Formula  Space group  System  Method  Remark  Result
Ba3Pb5  Cmcm  r2SCAN structure, axes b < a < c  r2SCAN  -  areal ballistic conductance for transport normal to the (111) plane 0.195 ×10¹⁵ S/m²
amorphous oxide with a metal composition of In:Ga:Zn = 5:1:6  -  O atom (bonded to 3 In; to 4 In without the defect; 2.91 Å from the defect) at an O vacancy holding one H (charge -1; as H on metal; the missing O was bonded to 1 In, 1 Ga and 1 Zn; nearest metals Ga at 1.8 Å, Zn at 2.1 Å, In at 2.7 Å, In at 3.0 Å and Zn at 3.0 Å)  r2SCAN  such values missed their lab check; a learned potential made the glass; it may ionize in a larger cell; metals trap two of the electrons, and in HSE06 such forms are almost never as stable as charge +1; includes a lasting rearrangement of the glass  ¹⁷O QCC (C_Q) 3.30 MHz; quadrupolar asymmetry 0.56
AlH2Cp adsorbed on Al/Co-terminated CoAl(110)  -  -  detailed balance with unit sticking on optB88-vdW//rev-vdW-DF2  the same calculation in rev-vdW-DF2 missed its lab check on binding energies  log10 k_des(200 °C) in s⁻¹ -18.6; log10 k_des(300 °C) in s⁻¹ -12.0; log10 k_des(400 °C) in s⁻¹ -7.4
gaseous Mo(EtCp)  -  name: (ethylcyclopentadienyl)molybdenum  ωB97M-V//ωB97X-D3(BJ)  -  contribution of molybdenum 4d atomic orbitals to the molecular orbital that loses an electron on vertical ionization 39 %; contribution of carbon 2p atomic orbitals to the molecular orbital that loses an electron on vertical ionization 29 %; contribution of molybdenum 5s atomic orbitals to the molecular orbital that loses an electron on vertical ionization 25 %; fraction of the vertically ionized orbital outside the occupied free-atom shells 5 %; RMS radius of the orbital vacated by vertical ionization 2.0 Å
gas-phase dissociation ZnMe(NSi2H6)⁻ → ZnMe⁻ + NSi2H6  -  -  ωB97M-V//ωB97X-D3(BJ)  not checked against measurements  fragmentation energy at 0 K 3.42 eV
beta-silicon nitride  P6_3/m  vacancy on the N sublattice next to C substituting for Si, charge 0, spin 1/2, on the N site with 3 Si at a mean 1.73 Å, about Cs symmetry, nucleus: N with 1 C at 1.45 Å and 2 Si at 1.76 Å, 1.45 Å from the atom with the most spin  HSE06  the sign means little, as η is near 1  e²Qq/h (¹⁴N) -3.21 MHz; η_EFG 0.92
clean (110) facet of W  -  H2O adsorbed on a full inhibitor layer of hexamethyldisilazane (bound by SiMe3(NHSiMe3) → Si2C6H18N* + ½ H2; 2.0 per nm²), 1.48 nm² cell  transition-state theory on r2SCAN+rVV10  this method missed its lab check on layers' densities and losses; includes a rearrangement of the surface; some of the layer's molecules broke further as it was packed  Arrhenius parameter E_a of molecular desorption at 250 °C 0.60 eV; log₁₀ of the Arrhenius prefactor for desorption of the intact molecule, in s⁻¹, at 250 °C 16.8; log10 of the molecular desorption rate constant in s⁻¹ at 150 °C 9.6; log10 of the molecular desorption rate constant in s⁻¹ at 250 °C 11.0; log10 of the molecular desorption rate constant in s⁻¹ at 350 °C 11.9; log10 of the molecular desorption rate constant in s⁻¹ at 450 °C 12.6
amorphous InGaZnO4 cooled from the melt at 3 K/ps  -  In atom (neighbours O at 2.07, 2.08, 2.21, 2.27, 2.31 and 2.37 Å; nearest metal Zn at 3.06 Å; 4.49 Å from the defect) at an O vacancy (charge +1; the missing O was bonded to 1 In, 1 Ga and 1 Zn; nearest metals Ga at 1.6 Å, Zn at 1.8 Å, In at 2.0 Å, Zn at 3.4 Å and In at 3.4 Å)  LAK on r2SCAN geometries  not checked against measurements; a learned potential made the glass; the isotropic part lacks core polarization; this form is never the stable one in HSE06  ¹¹⁵In isotropic hyperfine coupling constant 114 MHz; principal hyperfine parameter A_ii of ¹¹⁵In (smallest in magnitude) 110 MHz; intermediate-magnitude principal value of the ¹¹⁵In hyperfine tensor 111 MHz; ¹¹⁵In A-tensor principal value (largest by absolute value) 122 MHz